Calculated properties

1. m-HfO2, (Ba_Hf + Cu_i) complex, charge 0, spin 1/2, about C1 symmetry, nucleus: Ba with 7 O at 2.35 to 2.62 Å, part of the defect, 3.13 Å from the atom with the most spin: HSE06 (remark: the isotropic part lacks core polarization) isotropic ¹³⁷Ba hyperfine coupling a -3.50 MHz, anisotropic ¹³⁷Ba hyperfine parameter b (A∥ = a + 2b) 0.27 MHz